At the r2SCAN+rVV10 level, the band of the O-H stretch of OH bonded to two Hf (the 3rd highest in wavenumber of 3 such; one mode per cell) on amorphous HfO2 with 6.7 OH/nm² (lateral cell size 1.2 nm²) (remark: one small patch, and a learned potential made the glass) shows a mean length of the bonds involved in the stretch of 0.965 Å and a bond-parallel Cartesian force constant k∥ between the two bonded atoms of 47.7 eV/Å². According to transition-state theory on r2SCAN+rVV10, the reaction O-H* + RuCp2 → O-Ru(C5H5)* + CpH (RuCp2 = bis(cyclopentadienyl)ruthenium) at a full inhibitor layer of (dimethylamino)trimethylsilane (bound by SiMe3(NMe2) + H* → SiC3H9* + C2H7N; 2.8 per nm²), less one molecule per cell, on amorphous SiO2 with 4.1 OH/nm² (A = 1.45 nm², P = 10 Pa) (remark: not checked against measurements; one patch of a glass that a learned potential made; the slab has a lower form; with estimated vibrations) has a log10 of the net turnover frequency in s⁻¹ at 150 °C, neglecting competing reactions of -19.4, a log10 of the net turnover frequency in s⁻¹ at 250 °C, neglecting competing reactions of -15.6 and a log10 of the net turnover frequency in s⁻¹ at 350 °C, neglecting competing reactions of -13.2. According to DFT-r2SCAN, interstitial Li in HfZrO4 [P-1] (an ordered alloy) has a net atomic charge of Li from Bader analysis, defect charge state +1 of 0.87 e. According to optB88-vdW//r2SCAN+rVV10, the reaction [C4H9O3P]H* + Ru(EtCp)2 → [C4H9O3P]Ru(EtCp)* + EtCpH (Ru(EtCp)2 = bis(ethylcyclopentadienyl)ruthenium) at a full inhibitor layer of butylphosphonic acid (bound by BuPO3H2 + OH* → PC4H10O3* + H2O; 5.4 per nm²) on amorphous Al2O3 with 7.2 OH/nm² (lateral cell area: 1.11 nm²) (remark: not checked against measurements; one patch of a glass that a learned potential made; the reference layer relaxed to a lower form; the slab has a lower form) has a reaction energy with the products still adsorbed, referenced to the separated reactants of 1.80 eV.